Computed values

When Ga₃Zn₂Sc₂ (space group Cmcm) is calculated with r2SCAN meta-GGA, the resistivity times mean free path along worst axis is 43.0 ×10⁻¹⁶ Ω m².

When SnIrSc (space group P6₃/mmc) is calculated with r2SCAN meta-GGA, the resistivity times mean free path along worst axis is 17.2 ×10⁻¹⁶ Ω m².

When NiNbTi₄ (space group P4/mmm) is calculated with r2SCAN meta-GGA, the resistivity times mean free path along worst axis is 22.7 ×10⁻¹⁶ Ω m².

When Ni₃Sr₃Si₇ (space group Amm2) is calculated with r2SCAN meta-GGA, the resistivity times mean free path along worst axis is 64.9 ×10⁻¹⁶ Ω m².

We ran r2SCAN meta-GGA on Ba5Ag2AuO (space group Cmc21) and found that its resistivity times mean free path along worst axis is 70.2 ×10⁻¹⁶ Ω m².

When SnAu₂Sr₈ (space group C2/m) is calculated with r2SCAN meta-GGA, the resistivity times mean free path along worst axis is 56.5 ×10⁻¹⁶ Ω m².

When ordered Mg₂Ga₀.₅Al₀.₅ (space group Amm2) is calculated with r2SCAN meta-GGA, the resistivity times mean free path along worst axis is 10.2 ×10⁻¹⁶ Ω m².

We ran r2SCAN meta-GGA on Au₂CaBaP₂ (space group P3̄m1) and found that its resistivity times mean free path along worst axis is 303 ×10⁻¹⁶ Ω m².

When AlAg₂Ca₈ (space group C2/m) is calculated with r2SCAN meta-GGA, the resistivity times mean free path along worst axis is 36.0 ×10⁻¹⁶ Ω m².

When Y2Ni2Pt5Ga (space group P4/mbm) is calculated with r2SCAN meta-GGA, the resistivity times mean free path along worst axis is 21.8 ×10⁻¹⁶ Ω m² and the spin polarisation of current is 1 %.

When FeCo14Ge (space group P4/mmm) is calculated with r2SCAN meta-GGA, the resistivity times mean free path along worst axis is 12.3 ×10⁻¹⁶ Ω m² and the spin polarisation of current is 66 %.

When SnZn₄Ba₂Si₃ (space group P4̄m2) is calculated with r2SCAN meta-GGA, the resistivity times mean free path along worst axis is 230 ×10⁻¹⁶ Ω m².

We ran r2SCAN meta-GGA on Al₂Rh₂Ca (space group P4/nmm) and found that its resistivity times mean free path along worst axis is 37.9 ×10⁻¹⁶ Ω m².

We ran r2SCAN meta-GGA on GaMg₄ (space group Imma) and found that its resistivity times mean free path along worst axis is 13.2 ×10⁻¹⁶ Ω m².

We ran r2SCAN meta-GGA on Ga₃RuHf₂ (space group P6₃/mmc) and found that its resistivity times mean free path along worst axis is 28.3 ×10⁻¹⁶ Ω m² and its spin polarisation of current is 20 %.

When InAg₄Y₅ (space group P4/mmm) is calculated with r2SCAN meta-GGA, the resistivity times mean free path along worst axis is 21.6 ×10⁻¹⁶ Ω m².

We ran r2SCAN meta-GGA on SrCa2YAu4 (space group R-3m) and found that its resistivity times mean free path along worst axis is 15.8 ×10⁻¹⁶ Ω m².

When Ga₄PtPd₃Ba₂ (space group P4̄m2) is calculated with r2SCAN meta-GGA, the resistivity times mean free path along worst axis is 39.3 ×10⁻¹⁶ Ω m².

We ran r2SCAN+rVV10 on SnAlAg₂Te₄ (space group I4̄) and found that its resistivity times mean free path along worst axis is 80.6 ×10⁻¹⁶ Ω m² and its spin polarisation of current is -2 %.

When Ru₅Ta₄Zr (space group P4/mmm) is calculated with r2SCAN meta-GGA, the resistivity times mean free path along worst axis is 18.5 ×10⁻¹⁶ Ω m² and the spin polarisation of current is 0.0 %.

When Ni₂ZrLa (space group P4/mmm) is calculated with r2SCAN meta-GGA, the resistivity times mean free path along worst axis is 14.1 ×10⁻¹⁶ Ω m².

We ran r2SCAN meta-GGA on Pt₆BBi₂ (space group C2/m) and found that its resistivity times mean free path along worst axis is 25.9 ×10⁻¹⁶ Ω m².

When MnLaC₂ (space group Cc) is calculated with r2SCAN meta-GGA, the resistivity times mean free path along worst axis is 64.9 ×10⁻¹⁶ Ω m² and the spin polarisation of current is -18 %.

We ran r2SCAN meta-GGA on Pt₆Y₂Ge (space group C2/m) and found that its resistivity times mean free path along worst axis is 23.9 ×10⁻¹⁶ Ω m².